Calculated properties

[binary-encounter-Bethe (BEB) theory on Hartree-Fock orbitals with an ωB97M-V threshold] gaseous Ga(NMe2)3, name: tris(dimethylamido)gallium (remark: this method missed its lab check): peak total electron-impact ionization cross section = 26.3 Å²
[binary-encounter-Bethe (BEB) theory on G0W0 levels//ωB97X-D3(BJ)] gaseous Al(O2CH)2, name: bis(formato)aluminium (remark: this method missed its lab check): peak total electron-impact ionization cross section = 12.5 Å²
[binary-encounter-Bethe (BEB) theory on G0W0 levels//ωB97X-D3(BJ)] gaseous SnI2, name: tin diiodide (remark: this method missed its lab check): peak total electron-impact ionization cross section = 16.3 Å²
[binary-encounter-Bethe (BEB) theory on Hartree-Fock orbitals with an ωB97M-V threshold] gaseous ScCl3(thf), name: trichloro(tetrahydrofuran)scandium (remark: not checked against measurements): peak total electron-impact ionization cross section = 22.6 Å², electron energy at the peak of the ionization cross section = 76 eV
[binary-encounter-Bethe (BEB) theory on Hartree-Fock orbitals with an ωB97M-V threshold] gaseous Sn(hmds), name: (bis(trimethylsilyl)amido)tin (remark: this method missed its lab check): peak total electron-impact ionization cross section = 29.8 Å²
[binary-encounter-Bethe (BEB) theory on G0W0 levels//ωB97X-D3(BJ)] gaseous RhFCl, name: chlorofluororhodium (remark: not checked against measurements): peak total electron-impact ionization cross section = 9.90 Å², electron energy at the peak of the ionization cross section = 84 eV
[binary-encounter-Bethe (BEB) theory on G0W0 levels//ωB97X-D3(BJ)] gaseous InCl2(NMe3), name: dichloro(trimethylamine)indium (remark: this method missed its lab check): peak total electron-impact ionization cross section = 22.6 Å²
[binary-encounter-Bethe (BEB) theory on Hartree-Fock orbitals with an ωB97M-V threshold] gaseous SnH(NMe2), name: (dimethylamido)hydridotin (remark: this method missed its lab check): peak total electron-impact ionization cross section = 12.6 Å²
[binary-encounter-Bethe (BEB) theory on Hartree-Fock orbitals with an ωB97M-V threshold] gaseous SnCl3(OSiH3), name: trichloro(siloxo)tin (remark: this method missed its lab check): peak total electron-impact ionization cross section = 16.6 Å²
[binary-encounter-Bethe (BEB) theory on G0W0 levels//ωB97X-D3(BJ)] gaseous PdF(acac), name: (acetylacetonato)fluoropalladium (remark: not checked against measurements): peak total electron-impact ionization cross section = 22.6 Å², electron energy at the peak of the ionization cross section = 86 eV
[binary-encounter-Bethe (BEB) theory on Hartree-Fock orbitals with an ωB97M-V threshold] gaseous GeEtCl3, name: trichloro(ethyl)germane (remark: this method missed its lab check): peak total electron-impact ionization cross section = 16.9 Å²
[binary-encounter-Bethe (BEB) theory on Hartree-Fock orbitals with an ωB97M-V threshold] gaseous GaI2, name: gallium diiodide (remark: this method missed its lab check): peak total electron-impact ionization cross section = 13.5 Å²
[binary-encounter-Bethe (BEB) theory on Hartree-Fock orbitals with an ωB97M-V threshold] gaseous Ta(CH2SiMe3)Cl4, name: tetrachloro(trimethylsilylmethyl)tantalum (remark: not checked against measurements): peak total electron-impact ionization cross section = 29.5 Å², electron energy at the peak of the ionization cross section = 72 eV
[binary-encounter-Bethe (BEB) theory on G0W0 levels//ωB97X-D3(BJ)] gaseous SnOBr, name: bromooxotin (remark: this method missed its lab check): peak total electron-impact ionization cross section = 9.83 Å²
[binary-encounter-Bethe (BEB) theory on G0W0 levels//ωB97X-D3(BJ)] gaseous GaBr3(PMe3), name: tribromo(trimethylphosphine)gallium (remark: this method missed its lab check): peak total electron-impact ionization cross section = 28.7 Å²
[binary-encounter-Bethe (BEB) theory on G0W0 levels//ωB97X-D3(BJ)] gaseous WF5(NH2), name: amidopentafluorotungsten (remark: not checked against measurements): peak total electron-impact ionization cross section = 12.4 Å², electron energy at the peak of the ionization cross section = 109 eV
[binary-encounter-Bethe (BEB) theory on G0W0 levels//ωB97X-D3(BJ)] gaseous CF3, name: trifluoromethyl radical (remark: this method missed its lab check): peak total electron-impact ionization cross section = 5.06 Å²
[binary-encounter-Bethe (BEB) theory on Hartree-Fock orbitals with an ωB97M-V threshold] gaseous CClI2, name: chlorodiiodomethyl radical (remark: this method missed its lab check): peak total electron-impact ionization cross section = 14.8 Å²
[binary-encounter-Bethe (BEB) theory on G0W0 levels//ωB97X-D3(BJ)] gaseous Ir(C4H6), name: (butadiene)iridium (remark: not checked against measurements): peak total electron-impact ionization cross section = 19.4 Å², electron energy at the peak of the ionization cross section = 67 eV
[binary-encounter-Bethe (BEB) theory on Hartree-Fock orbitals with an ωB97M-V threshold] gaseous AlH3(OMe2), name: (dimethyl ether)trihydridoaluminium (remark: this method missed its lab check): peak total electron-impact ionization cross section = 11.4 Å²
[binary-encounter-Bethe (BEB) theory on G0W0 levels//ωB97X-D3(BJ)] gaseous GaEt3, name: triethylgallium (TEGa) (remark: this method missed its lab check): peak total electron-impact ionization cross section = 21.9 Å²
[binary-encounter-Bethe (BEB) theory on G0W0 levels//ωB97X-D3(BJ)] gaseous ZnBr, name: zinc monobromide (remark: this method missed its lab check): peak total electron-impact ionization cross section = 7.92 Å²
[binary-encounter-Bethe (BEB) theory on Hartree-Fock orbitals with an ωB97M-V threshold] gaseous SnMe3Cl, name: chlorotrimethyltin (remark: this method missed its lab check): peak total electron-impact ionization cross section = 16.0 Å²
[binary-encounter-Bethe (BEB) theory on G0W0 levels//ωB97X-D3(BJ)] gaseous TiCl3(OEt), name: trichloro(ethoxo)titanium (remark: not checked against measurements): peak total electron-impact ionization cross section = 20.8 Å², electron energy at the peak of the ionization cross section = 74 eV